Cd₃SSeTe (Imm2, #44) (at the lattice parameters of Hg₃SSeTe) was studied in hybrid DFT (HSE06), where its calculated lowest direct bandgap equals 1.353 eV. Ti₂Ta₂C₃ (C2/m, #12) was studied in r2SCAN-L, where its density of electronic states g(E) within roughly 0.2 eV on either side of the Fermi level equals 0.333 states/eV per atom. ZrTi₂Ru₃ (P4/mmm, #123) was studied in PET-OMAD-S (machine-learned potential), where its formation energy equals -0.68 eV per atom. RePd8 (I4/mmm) was studied in DFT (r2SCAN), where its density of electronic states g(E) within roughly 0.2 eV on either side of the Fermi level equals 0.938 states/eV per atom. Al5Sb3As2 (Cm) was studied in DFT (r2SCAN), where its lowest q = 0 optical phonon frequency ν_opt (minus sign if imaginary) equals 64.16 cm-1. Within mBJ, AuAlSe₂ (P4₂/m, #84) is found to have a directionally averaged hole effective mass (harmonic mean) of 0.828 m_0. Within DFT (r2SCAN), Rb₂AuH₅ (I4mm, #107) (under biaxial strain of +3.6% in the (001) plane, other dimensions fixed) is found to have an elastic strain energy of 4.519 meV atom⁻¹ and an average of the two in-plane principal stresses (tension taken as positive) of 0.946 GPa. SnSi₂ (C2/m, #12) was studied in DFT (PBEsol) (remark: without LO-TO splitting), where its highest-frequency Γ mode without LO–TO splitting equals 492 cm-1. Within optB86b-vdW, LiIn₃Sb₂Te₂ (P4̄m2, #115) is found to have a volume of 34.3 Å³ per atom. ScYSe3 (P21/m) was studied in hybrid DFT (HSE06), where its average Y-site bond length (6 nearest neighbors) equals 2.881 Å. ordered AlP₀.₆Sb₀.₄ (R3m, #160) was studied in DFT (PBEsol), where its c44 equals 31.04 GPa, its Poisson's ratio (Voigt–Reuss–Hill average) equals 0.275, its empirical-model Hv equals 5.545 GPa, its longitudinal sound velocity vl (polycrystalline) equals 5.987 km s⁻¹, its transverse elastic wave velocity in the polycrystal equals 3.334 km s⁻¹ and its Debye temperature from elastic constants equals 384.8 K. Within DFT-LDA, CsRbCa₂Bi₂ (P4mm, #99) is found to have a volume of 40.5 Å³ per atom. W₃Ge₄ (I4/mmm, #139) was studied in SevenNet-0 (machine-learned potential), where its c44 equals 10.36 GPa, its Poisson's ratio (Voigt–Reuss–Hill average) equals 0.424, its longitudinal sound velocity vl (polycrystalline) equals 3.928 km s⁻¹, its transverse elastic wave velocity in the polycrystal equals 1.429 km s⁻¹ and its Debye temperature from elastic constants equals 192.7 K. Within LC-ωPBE, antifluorite dilithium telluride (Fm3̄m, #225) (remark: without LO-TO splitting) is found to have a highest-frequency Γ mode without LO–TO splitting of 322 cm-1. TiNbAl₆ (P4/mmm, #123) was studied in r2SCAN+rVV10, where its volume equals 15.6 Å³ per atom. Hf₂Ta₂CN₃ (Cmmm, #65) was studied in GAM, where its density of electronic states g(E) within roughly 0.2 eV on either side of the Fermi level equals 0.302 states/eV per atom. ZrNi₂Zn₃ (P6/mmm, #191) was studied in DFT (r2SCAN), where its phonon-limited basal-plane resistivity at 300 K equals 47.48 uOhm cm, its phonon-induced electrical resistivity in the c direction at 300 K equals 18.45 uOhm cm, its EPC constant λ equals 0.826 and its 300 K electron mean free path equals 4.521 nm. TiVMoRu (F4̄3m, #216) (at the lattice parameters of TiVMoCo) was studied in M06-SX, where its calculated band gap Eg equals 0.00 eV. Within DFT (r2SCAN), Ag₂CuSbSe₄ (I4̄, #82) (at the lattice parameters of Ag₂CuPSe₄) is found to have an average nearest-neighbour interatomic distance of 2.400 Å and an average Sb-site bond length (4 nearest neighbors) of 2.502 Å. Sc₂HfIn₃ (P4/mmm, #123) was studied in r2SCAN+SOC, where its density of electronic states g(E) within roughly 0.2 eV on either side of the Fermi level equals 0.870 states/eV per atom. Within hybrid DFT (HSE06), ZrTa2Nb3 (P4/mmm) is found to have a formation energy of 0.07 eV per atom. SrZn₂P₂ (P3̄m1, #164) was studied in PBEsol+SOC, where its directionally averaged hole effective mass (harmonic mean) equals 0.216 m_0. Ga2AlBN4 (P-42m) was studied in DFT (r2SCAN) (remark: without LO-TO splitting), where its highest-frequency Γ mode without LO–TO splitting equals 767 cm-1. Within PBEsol+DMFT, ZrMo₂CN₂ (Imm2, #44) is found to have a largest long-lived d-shell local moment in the paramagnetic state of 0.162 μB, a max. instantaneous d moment of 1.737 μB and an effective mass enhancement of 1.164. LuPb (Cmcm, #63) was studied in PET-MAD-S 1.6 (machine-learned potential), where its lowest q = 0 optical phonon frequency ν_opt (minus sign if imaginary) equals 28.69 cm-1. Within B1WC, Y₂MoO₆ (I4̄2m, #121) (at the lattice parameters of Lu₂MoO₆) is found to have a calculated band gap Eg of 5.04 eV. Within hybrid DFT (HSE06), indium monoantimonide (P4₂/mnm, #136) is found to have a calculated lowest direct bandgap of 0.416 eV. As measured, InSb (zincblende, F-43m) has a band gap of 0.17 eV (300 K). Within HISS+SOC, SrYAgSe₃ (Cmcm, #63) is found to have a calculated band gap Eg of 2.44 eV. RaAuSeF (P4/nmm, #129) (-0.5% biaxial strain parallel to (110)) was studied in PET-MAD-S 1.6 (machine-learned potential), where its lowest q = 0 optical phonon frequency ν_opt (minus sign if imaginary) equals -54.17 cm-1. Within hybrid DFT (HSE06), SrPtAs2O8 (C2/m) is found to have a calculated lowest direct bandgap of 3.541 eV. H6O2ICl (R3m) (-3% biaxial strain in the (0001) plane) was studied in DFT-LDA (remark: doubtful: it relaxed to a cell whose proportions differ from the given one's by over 8%), where its elastic strain energy equals 2.517 meV atom⁻¹ and its average of the two in-plane principal stresses (tension taken as positive) equals -1.038 GPa. Na3In3SeS5 (P31m) was studied in DFT (r2SCAN) (remark: doubtful), where its conduction-band effective mass equals 0.51 m_0.